DFT results

crystal; symmetry; system; theory; result; experiment
Sr6Se3TeS2; C2/m; -; r2SCAN0; calculated smallest valence-to-conduction band gap at the same k-point 3.877 eV; -
Li7 O6 Ta1; R3, #146; -1.2% uniaxial strain parallel to [0001]; WC; calculated smallest valence-to-conduction band gap at the same k-point 4.594 eV; -
B2 La2 O4 S1 Se1; Cm, #8; -; DD-PBE0+SOC; calculated smallest valence-to-conduction band gap at the same k-point 4.829 eV; -
Mo1 Se1 Te1; Pm, #6; -; DD-RSH-CAM; calculated smallest valence-to-conduction band gap at the same k-point 1.558 eV; -
tetragonal LaVO4; I41/amd; at 3 GPa; DD-r2SCANH+SOC; calculated smallest valence-to-conduction band gap at the same k-point 5.707 eV; -
chalcopyrite LiInS2; I-42d; -; DFT (LDA); calculated smallest valence-to-conduction band gap at the same k-point 2.154 eV; LiInS2 (orthorhombic, Pna21): band gap 3.57 eV (direct)
Hf1 S1 Se3 Ti1; P3m1, #156; at a pressure of 0.5 GPa; LAK; calculated smallest valence-to-conduction band gap at the same k-point 0.478 eV; -
Ba1 K2 Mo2 O8; R3̄m, #166; -; r2SCAN0; calculated smallest valence-to-conduction band gap at the same k-point 7.204 eV; -
In1 N3 Sc2; P3̄m1, #164; -0.5% uniaxial strain parallel to [0001]; hybrid DFT (HSE06); calculated smallest valence-to-conduction band gap at the same k-point 3.357 eV; -
As1 Rh1 S1; P2₁3, #198; -; hybrid DFT (HSE06); calculated smallest valence-to-conduction band gap at the same k-point 2.297 eV; -
Mg2SeTe; R3m; -1.2% biaxial strain in the (0001) plane; hybrid DFT (HSE06); "calculated smallest valence-to-conduction band gap at the same k-point 2.560 eV; strain energy 2.165 meV atom⁻¹; ⟨σ∥⟩ (tension positive) -0.954 GPa"; -
Cd1 Ga2 S4; I4̄, #82; same cell size and shape as CoGa₂S₄; hybrid DFT (HSE06); calculated smallest valence-to-conduction band gap at the same k-point 3.442 eV; unstrained Cd1 Ga2 S4 (I-4): smallest direct gap 3.44 eV (direct, optical absorption)
Al2 B1 N1 P2; Cm, #8; -; hybrid DFT (HSE06); "calculated smallest valence-to-conduction band gap at the same k-point 1.041 eV; directional harmonic mean hole mass ⟨1/mh*⟩⁻¹ 0.383 m₀"; -
As1 Mg1 Na1 O4; I4̄, #82; -; hybrid DFT (HSE06); calculated smallest valence-to-conduction band gap at the same k-point 5.967 eV; -
TiSnO4; Cmmm; -; optB86b-vdW+U; calculated smallest valence-to-conduction band gap at the same k-point 2.029 eV; -
Cd1 Mg1 S3 Zn1; P1, #1; -; GW (G0W0 from PBE); calculated smallest valence-to-conduction band gap at the same k-point 3.292 eV; -
Ca1 Ge1 H1 In1; P3m1, #156; -; DFT (r2SCAN); calculated smallest valence-to-conduction band gap at the same k-point 1.374 eV; -
Ga1 Li1 S4 Zn2; I4̄2m, #121; at a pressure of 15 GPa; hybrid DFT (HSE06); calculated smallest valence-to-conduction band gap at the same k-point 4.110 eV; -
Ca1 Pb1 Sr2 Te4; P2/m, #10; -; DFT (r2SCAN); calculated smallest valence-to-conduction band gap at the same k-point 2.510 eV; -
Al3 As2 P1; P3m1, #156; +1% uniaxial strain parallel to [11̄00]; DSH; calculated smallest valence-to-conduction band gap at the same k-point 3.027 eV; -
Al1 Cd1 Ir1 Ti1; F4̄3m, #216; -; AK13; calculated smallest valence-to-conduction band gap at the same k-point 1.021 eV; -
Au2ZnSiTe4; I-4; -; TPSSh; calculated smallest valence-to-conduction band gap at the same k-point 0.496 eV; -
Pt1 S2; P6₃mc, #186; -; sX-LDA; calculated smallest valence-to-conduction band gap at the same k-point 1.506 eV; -
HfSn3SSe7; P3m1; +1.2% biaxial strain in the (0001) plane; HLE17; calculated smallest valence-to-conduction band gap at the same k-point 1.202 eV; -